- tetragonal germanium(IV) oxide (I4_1/amd): GGA-PBE energy relative to the rutile structure 54.02 meV/atom
- RuO2 (Fm-3m): GGA-PBEsol energy relative to the rutile structure 169.0 meV/atom
- rutile SnO2 (P42/mnm), started as Pnnm: rSCAN energy relative to the rutile structure 0.000 meV/atom
- trigonal hafnium(IV) oxide (P3_121): GGA-PBE energy relative to the rutile structure 251.2 meV/atom
- anatase-type iridium(IV) oxide: DFT-LDA (remark: doubtful: it includes the strain energy of another functional's geometry) energy relative to the rutile structure 337.5 meV/atom
- γ-MgH2 (Pbcn): GGA-PBE energy relative to the rutile structure 0.540 meV/atom
- fluorite TiO2 (Fm-3m): GFN1-xTB (tight binding) energy relative to the rutile structure 368.2 meV/atom